According to r²SCAN+rVV10, the reaction Ru(tmm)(CO)3 → Ru(CO)3* + tmm* (Ru(tmm)(CO)3 = tricarbonyl(trimethylenemethane)ruthenium) on clean Cu(110) surface (1.08 nm² surface unit cell) (remark: this method missed its lab check on barriers; a higher saddle may lie on the way; crowded by its periodic images; the adsorbed molecule has a nearly broken bond) has an activation barrier from the adsorbed state of 0.40 eV.

According to optB88-vdW//r²SCAN+rVV10, the reaction C5H14NSi* → CH2* + C4H12NSi* at a full inhibitor layer of (dimethylamino)trimethylsilane (bound by SiMe3(NMe2) → SiC5H14N* + ½ H2; 2.2 per nm²) on clean Ru(101̄0) surface (0.92 nm² surface unit cell) (remark: r2SCAN+rVV10 missed its lab check on layers' densities and losses; its electronic state is in doubt; r2SCAN+rVV10's magnetism here may be an artefact) has a kinetic barrier of 0.28 eV.